Pd located at the Σ7 (321)[-111] symmetrical tilt grain boundary in body-centred cubic Mo (1 solute atom per 0.93 nm²) was studied in DFT-r2SCAN (remark: not checked against measurements), where its free surface segregation energy E_seg (bulk Mo substitutional reference, most stable site on either fracture surface, exothermic negative) equals -1.73 eV.